First-principles data

According to rev-vdW-DF2, the band of the rock of CH3 bonded to C (mixed with the skeletal bend at N bonded to two C and Hf; Hf-N stretch of N bonded to two C and Hf; the 6th highest in wavenumber of 7 such; one mode per cell) at the reacting site after the step O-H* + Hf(NEt2)4 → O-Hf(NEt2)3* + HNEt2 on hydroxylated (101) face of α-cristobalite SiO2 with 4.9 OH nm⁻² present as single silanols (cell area 1.6 nm²) (remark: not checked against measurements; the product may have lower forms) has an integrated IR absorption intensity per cell, polarised along the surface normal of 1.0 km/mol. At the r²SCAN+rVV10 level, the band of the bend of CH bonded to two C and Ru (mixed with the skeletal bend at CH bonded to two C and Ru; the 4th highest in wavenumber of 4 such; 6 modes per cell) at the reacting site after the step N-H* + Ru(EtCp)(dmpd) → N-Ru(EtCp)* + Hdmpd (dmpd = 2,4-dimethylpentadienyl) on β-Si3N4(0001) with 6.0 NH2 and 6.0 NH per nm² (1.5 nm² cell) (remark: not checked against measurements; the product may have lower forms) shows an integrated IR absorption intensity per cell, polarised along the surface normal of 37 km/mol. At the PBEsol level, the band of the Ge-Cl stretch of Cl bonded to Ge (one mode per cell) at the reacting site before the step Cl* + H* → HCl(g) (at two top atoms that face each other across a trough (Ge-Cl and Ge-H)) on otherwise H-saturated Si(110) surface (cell area 1.3 nm²) (remark: not checked against measurements) shows an integrated IR absorption intensity per cell, polarised along the surface normal of 9.4 km/mol. According to rev-vdW-DF2, the band of the bend of OH bonded to two Al (mixed with the bend of OH bonded to two Al and Ru; the lower in wavenumber of 2 such; one mode per cell) at the reacting site after the step O-H* + Ru(EtCp)2 → O-Ru(EtCp)* + EtCpH on hydroxylated α-Al2O3(0001), with 15.3 bridging OH per nm² (1.4 nm² cell) (remark: not checked against measurements; the product may have lower forms; less sure, as it couples to atoms that were held) has an integrated IR absorption intensity per cell, polarised along the surface normal of 4.3 km/mol. According to PBEsol, the band of the Hf-O stretch of OH bonded to two Hf (the lower in wavenumber of 2 such; one mode per cell) at the reacting site before the step O-HfCl3* + H2O → O-HfCl2(OH)* + HCl (earlier: HfCl4 binds at O-H and loses Cl as HCl) on hydroxylated monoclinic HfO2(-111), with 2.3 terminal OH and 2.3 bridging OH per nm² (1.3 nm² cell) (remark: not checked against measurements; less sure, as it couples to atoms that were held) has an integrated IR absorption intensity per cell, polarised along the surface normal of 1.9 km/mol. According to PBEsol, the band of the bend of OH bonded to Ga and In (the lower in wavenumber of 2 such; one mode per cell) at the reacting site after the step O-H* + O-MoO2Cl* → (O)2MoO2* + HCl (earlier: MoO2Cl2 binds at O-H and loses Cl as HCl) on amorphous InGaZnO4 with 6.9 OH per nm² (1.2 nm² cell) (remark: not checked against measurements; one small patch, and a learned potential made the glass; the product may have lower forms; rough, from few k-points) has an IIR per cell (in-plane, x + y) of 180 km/mol. At the r²SCAN+rVV10 level, the band of the C-H stretch of CH bonded to two C and Rh (the higher in wavenumber of 2 such; 4 modes per cell) at the reacting site before the step C5H5* + H* → CpH (earlier: CpH dissociates at a bond to H) on pristine Rh(111) slab (cell area 1.0 nm²) (remark: not checked against measurements) shows an integrated IR absorption intensity per cell, polarised along the surface normal of 0.6 km/mol. According to r²SCAN+rVV10, the band of the antisymmetric C-H stretch of CH3 bonded to N (the higher in wavenumber of 2 such; 3 modes per cell) at the reacting site after the step O-H* + Hf(NMe2)4 → O-Hf(NMe2)3* + HNMe2 on Ge(100)-(2×1) with 0.5 ML OH and 0.5 ML H (one of each on every dimer, OH all on one side of the row) (cell area 1.3 nm²) (remark: not checked against measurements; the product may have lower forms) has an integrated IR absorption intensity per cell, polarised along the surface normal of 5.0 km/mol. According to PBEsol, the band of the torsion of CH3 bonded to three Ru (mixed with the rock of CH3 bonded to three Ru; one mode per cell) at the reacting site after the step InMe3 → InMe2* + Me* on pristine Ru(0001) slab (cell area 1.0 nm²) (remark: not checked against measurements; the product may have lower forms) has an integrated IR absorption intensity per cell, polarised along the surface normal of 0.0 km/mol.